CdTe(100)/CaHI(001) / r²SCAN+rVV10 with HSE06 band edges / valence band discontinuity ΔEv (positive if higher in CdTe) 1.69 eV / conduction band discontinuity ΔEc (positive if higher in CdTe) -0.928 eV
RbDyO2(10-14)/Si(110), lattice match 3 / r²SCAN+rVV10 with HSE06 band edges (remark: 4f levels left out) / valence band discontinuity ΔEv (positive if higher in RbDyO2) -1.81 eV / conduction band discontinuity ΔEc (positive if higher in RbDyO2) 2.11 eV
SrBi2O4(100)/AlNbO4(110) / r²SCAN+rVV10 with HSE06 band edges / valence band discontinuity ΔEv (positive if higher in SrBi2O4) 0.541 eV / conduction band discontinuity ΔEc (positive if higher in SrBi2O4) -1.04 eV
cubic ZnS(110)/CaF2(110), lattice match 2 / r²SCAN+rVV10 with HSE06 band edges / valence band discontinuity ΔEv (positive if higher in ZnS) 4.20 eV / conduction band discontinuity ΔEc (positive if higher in ZnS) -1.88 eV
Na2S(111)/CdTe(111)B, lattice match 2 / r²SCAN+rVV10 with HSE06 band edges / valence band discontinuity ΔEv (positive if higher in Na2S) -1.41 eV / conduction band discontinuity ΔEc (positive if higher in Na2S) 0.883 eV
Ba3MgNb2O9(0001)/WSe2(0001) / r²SCAN+rVV10 with HSE06 band edges / valence band discontinuity ΔEv (positive if higher in Ba3MgNb2O9) -0.0225 eV / conduction band discontinuity ΔEc (positive if higher in Ba3MgNb2O9) 2.82 eV
rhombohedral MoS2(0001)/MoSe2(0001), lattice match 2 / r²SCAN+rVV10 with HSE06 band edges / valence band discontinuity ΔEv (positive if higher in MoS2) -0.368 eV / conduction band discontinuity ΔEc (positive if higher in MoS2) -0.359 eV
Ca2Ga2O5(010)/rhombohedral Al2O3(01-12) / r²SCAN+rVV10 with HSE06 band edges / valence band discontinuity ΔEv (positive if higher in Ca2Ga2O5) 0.548 eV / conduction band discontinuity ΔEc (positive if higher in Ca2Ga2O5) -3.64 eV
SiS2(010)/BiInO3(100) / r²SCAN+rVV10 with HSE06 band edges / valence band discontinuity ΔEv (positive if higher in SiS2) -0.305 eV / conduction band discontinuity ΔEc (positive if higher in SiS2) -0.267 eV
CuInSe2(101)/TiO2(110) (P4_2/mnm) / r²SCAN+rVV10 with HSE06 band edges / valence band discontinuity ΔEv (positive if higher in CuInSe2) 2.51 eV / conduction band discontinuity ΔEc (positive if higher in CuInSe2) -0.124 eV
F-43m AlP(110) on Pnma LaAsTe(001) / r²SCAN+rVV10 with HSE06 band edges / valence band discontinuity ΔEv (positive if higher in AlP) -1.32 eV / conduction band discontinuity ΔEc (positive if higher in AlP) 0.492 eV
P-3m1 MgI2(0001) on Pnma LaCrO3(110) / r²SCAN+rVV10 with HSE06 band edges / valence band discontinuity ΔEv (positive if higher in MgI2) -0.965 eV / conduction band discontinuity ΔEc (positive if higher in MgI2) -1.23 eV
SrZnO2(001)/SrY2O4(100), lattice match 2 / r²SCAN+rVV10 with HSE06 band edges / valence band discontinuity ΔEv (positive if higher in SrZnO2) -0.0695 eV / conduction band discontinuity ΔEc (positive if higher in SrZnO2) -1.52 eV
SrHBr(001)/AgIn5Se8(001) / r²SCAN+rVV10 with HSE06 band edges / valence band discontinuity ΔEv (positive if higher in SrHBr) -0.965 eV / conduction band discontinuity ΔEc (positive if higher in SrHBr) 2.63 eV
Ca4Bi2O(001)/SiO2(001) (I-42d) / r²SCAN+rVV10 with HSE06 band edges / valence band discontinuity ΔEv (positive if higher in Ca4Bi2O) 5.18 eV / conduction band discontinuity ΔEc (positive if higher in Ca4Bi2O) -1.73 eV
hexagonal CdSe(10-10)/MgO(100) / r²SCAN+rVV10 with HSE06 band edges / valence band discontinuity ΔEv (positive if higher in CdSe) 0.931 eV / conduction band discontinuity ΔEc (positive if higher in CdSe) -4.30 eV
Sb2Se3(100)/AlAs(110) / r²SCAN+rVV10 with HSE06 band edges / valence band discontinuity ΔEv (positive if higher in Sb2Se3) -0.434 eV / conduction band discontinuity ΔEc (positive if higher in Sb2Se3) -1.07 eV
R-3m LiRhO2(0001) on P-3m1 MgCl2(0001) / r²SCAN+rVV10 with HSE06 band edges / valence band discontinuity ΔEv (positive if higher in LiRhO2) 5.04 eV / conduction band discontinuity ΔEc (positive if higher in LiRhO2) 1.42 eV
P63/mmc Al5C3N(0001) on F-43m ZnTe(110) / r²SCAN+rVV10 with HSE06 band edges / valence band discontinuity ΔEv (positive if higher in Al5C3N) -0.115 eV / conduction band discontinuity ΔEc (positive if higher in Al5C3N) 0.152 eV
hexagonal BN(0001)/CsO(011) / r²SCAN+rVV10 with HSE06 band edges / valence band discontinuity ΔEv (positive if higher in BN) -3.85 eV / conduction band discontinuity ΔEc (positive if higher in BN) -1.56 eV
NaBr(110)/InS(101) / r²SCAN+rVV10 with HSE06 band edges / valence band discontinuity ΔEv (positive if higher in NaBr) -1.88 eV / conduction band discontinuity ΔEc (positive if higher in NaBr) 1.57 eV
4H SiC(11-20)/Sr2Sn(100) / r²SCAN+rVV10 with HSE06 band edges / valence band discontinuity ΔEv (positive if higher in SiC) -1.91 eV / conduction band discontinuity ΔEc (positive if higher in SiC) 0.706 eV
SrS(100)/tetragonal GeO2(110), lattice match 2 / r²SCAN+rVV10 with HSE06 band edges / valence band discontinuity ΔEv (positive if higher in SrS) 3.13 eV / conduction band discontinuity ΔEc (positive if higher in SrS) 2.80 eV
BaMg2P2(10-11)/CuInSe2(101) / r²SCAN+rVV10 with HSE06 band edges / valence band discontinuity ΔEv (positive if higher in BaMg2P2) 0.258 eV / conduction band discontinuity ΔEc (positive if higher in BaMg2P2) 1.27 eV
Fm-3m LiCl(100) on R-3m BaSiF6(10-10) / r²SCAN+rVV10 with HSE06 band edges / valence band discontinuity ΔEv (positive if higher in LiCl) 2.41 eV / conduction band discontinuity ΔEc (positive if higher in LiCl) -0.00839 eV
cubic SrZrO3(100)/TiS2(0001) / r²SCAN+rVV10 with HSE06 band edges / valence band discontinuity ΔEv (positive if higher in SrZrO3) -0.473 eV / conduction band discontinuity ΔEc (positive if higher in SrZrO3) 3.76 eV
Ba4Ta2O9(10-12)/ScPO4(100) / r²SCAN+rVV10 with HSE06 band edges / valence band discontinuity ΔEv (positive if higher in Ba4Ta2O9) 2.42 eV / conduction band discontinuity ΔEc (positive if higher in Ba4Ta2O9) 1.31 eV
SrN2O6(100)/ferroelectric orthorhombic HfO2(100) / r²SCAN+rVV10 with HSE06 band edges / valence band discontinuity ΔEv (positive if higher in SrN2O6) -0.955 eV / conduction band discontinuity ΔEc (positive if higher in SrN2O6) -1.21 eV
AgAlS2(103)/Cu2CdSnS4(103) / r²SCAN+rVV10 with HSE06 band edges / valence band discontinuity ΔEv (positive if higher in AgAlS2) -1.03 eV / conduction band discontinuity ΔEc (positive if higher in AgAlS2) 1.10 eV
P63/mmc MoTe2(0001) on Cc Cu2SiS3(010) / r²SCAN+rVV10 with HSE06 band edges / valence band discontinuity ΔEv (positive if higher in MoTe2) 0.899 eV / conduction band discontinuity ΔEc (positive if higher in MoTe2) -0.398 eV
BaMoO4(001)/LaYO3(100) / r²SCAN+rVV10 with HSE06 band edges / valence band discontinuity ΔEv (positive if higher in BaMoO4) -1.41 eV / conduction band discontinuity ΔEc (positive if higher in BaMoO4) -2.24 eV
ZnF2(110)/ErNiSb(110) / r²SCAN+rVV10 with HSE06 band edges (remark: 4f levels left out) / valence band discontinuity ΔEv (positive if higher in ZnF2) -5.07 eV / conduction band discontinuity ΔEc (positive if higher in ZnF2) 0.688 eV